DFT results

| Crystal | Symmetry | Case | Functional | Remark | Result |
|---|---|---|---|---|---|
| amorphous InGaZnO4 (cooled at 270 K/ps) | - | O atom (bonded to 1 In and 3 Zn; 3.30 Å from the defect) at interstitial H (charge +1; as a hydroxyl; nearest metals Zn at 2.3 Å, In at 2.5 Å, Zn at 2.8 Å, In at 2.9 Å and Zn at 3.1 Å) | HSE06 on r2SCAN geometries | such values missed their lab check; a learned potential made the glass | quadrupole coupling C_Q of ¹⁷O -2.84 MHz |
| the gas-phase dissociation TeS2 → TeS + S | - | - | B2GP-PLYP-D3(BJ)//ωB97X-D3(BJ) | not checked against measurements | bond dissociation energy at 0 K 2.54 eV |
| gaseous AlMe2(OCH2CF3)⁺ | - | doublet, rearranged, cation of: dimethyl(2,2,2-trifluoroethoxo)aluminium | ωB97X-D3(BJ) | - | Hirshfeld charge on the Al atom 0.64 e; Hirshfeld spin population on the Al atom 0.12 |
| the gas-phase dissociative electron attachment e⁻ + RuClBr → RuCl + Br⁻ | - | - | r2SCAN-D4//ωB97X-D3(BJ) | not checked against measurements | thermochemical threshold energy at 0 K 0.37 eV |
| gallium mononitride (GaN) | No. 186 | periodically ordered alloy containing 1 In_Ga per 4 Ga lattice sites, wurtzite-type, uncharged Ga3InN4 cell in space group P3m1 with full (0001) monolayers of In, [0001] tensile loading with all other stresses relaxed to zero | r²SCAN | - | volume change (at 14% tensile strain) 10.4 %; volume change (at 14.6% tensile strain) 11.0 %; volume change (at 15% tensile strain) 11.5 %; volume change (at 15.6% tensile strain) 12.1 %; volume change (at 16.2% tensile strain) 12.9 %; volume change (at 17.5% tensile strain) 14.6 % |
| amorphous In-Ga oxide (In:Ga = 2:1) | - | O atom (bonded to 1 In and 2 Ga; 3.09 Å from the defect) at an O vacancy (charge 0; the missing O was bonded to 3 In and 1 Ga; nearest metals In at 1.7 Å, In at 2.0 Å, Ga at 2.2 Å, In at 2.7 Å and Ga at 3.3 Å) | r²SCAN | not checked against measurements; a learned potential made the glass; includes a lasting rearrangement of the glass; with the core hole its sign may differ | initial-state O 1s binding-energy shift (relative to its element's mean in the defect-free film) 0.65 eV; initial-state O 1s binding-energy shift (relative to the same atom without the defect) 0.44 eV |
| CH3 adsorbed on W(110) | - | - | rev-vdW-DF2 | this method missed its lab check | adsorption energy (negative if bound) -2.71 eV; formation energy (against CH4(g) and H2(g)) -0.25 eV |
| amorphous hydrogenated silicon carbonitride (a-SiCN:H) containing 21 at.% hydrogen (Si46N32C26H28 model) | - | reaction Si-H + NH3 → Si-NH2 + H2 of one molecule with one Si-H bond, at one 1.48 Å bond picked as typical, with the attacked Si bonded to 1 H, 1 N and 2 C, and the leaving H to 1 Si, at the transition state | r2SCAN+rVV10 | the glass is a bond-switching model | imaginary wavenumber with the rest of the glass held still 999 cm-1; distance from the attacked Si to the leaving H 1.74 Å; distance from the attacked Si to the molecule's N 1.85 Å; distance from the molecule's N to the transferred H 1.54 Å; distance from the leaving H to the transferred H 0.92 Å |
| thermal ALD of Al3Sc on Al/Sc-terminated Al3Sc(111) from ScBr3, then Al(CH3)3 | - | doses: 10 Pa for 2 s then 100 Pa for 10 s, with 5 s purges | a mean-field microkinetic model on rev-vdW-DF2 (worse than guessing on published processes) | this model missed its lab check; saturation is unsure, as dense layers rebuild the surface; no growth of Al3Sc, with solid C favoured; that may be false, as this functional puts deposition too far uphill; the co-reactant alone keeps depositing its own metal | net Al growth per cycle (400 °C) 0.74 atoms/nm²; net Sc growth per cycle (400 °C) 0.00 atoms/nm² |
| phosphosilicate glass with one P to eight Si (modelled as Si32P4O74) | - | one CH4 molecule, at one cell's bottleneck, centred 2.82 Å from the nearest atom of the undisturbed glass, closest contact H to O 2.44 Å, at the transition state | r2SCAN+rVV10 | the glass is a bond-switching model; bonds of the glass change; the gas only turns or shifts at the saddle; counted from a lower form of the glass; one of the path's saddles is unconfirmed, so the barrier may be too low | Bader charge of the molecule 0.01 e; longest bond length in the molecule 1.088 Å; largest displacement of an atom of the glass 1.57 Å; strain energy of the glass 1.25 eV |
| clean molybdenum (110) surface | - | reaction [C4H9S]* + AlEt3 → Et* + [C4H9S]AlEt2 (AlEt3 = triethylaluminium) at a full inhibitor layer of butanethiol (bound by BuSH → C4H9S* + ½ H2; 5.9 per nm²), 1.54 nm² periodic slab model | optB88-vdW//r2SCAN+rVV10 | not checked against measurements; from a constrained structure, not a true saddle | transition-state energy (relative to the separated reactants) 3.38 eV; activation barrier (from the adsorbed state) 4.10 eV |
| Si(110) at 1 ML H coverage (one H on every top-layer Si) | - | reaction Si-H* + SiCl4 → Si-SiCl3* + HCl, 1.25 nm² supercell, gas pressure 10 Pa | transition-state theory on optB88-vdW//r2SCAN+rVV10 | r2SCAN+rVV10 missed its lab check on sticking probabilities; with estimated vibrations | log10 of the net rate per site in s⁻¹, ignoring competing reactions (150 °C) -27.4; log10 of the net rate per site in s⁻¹, ignoring competing reactions (250 °C) -22.1; log10 of the net rate per site in s⁻¹, ignoring competing reactions (350 °C) -18.5; log10 of the net rate per site in s⁻¹, ignoring competing reactions (450 °C) -15.9 |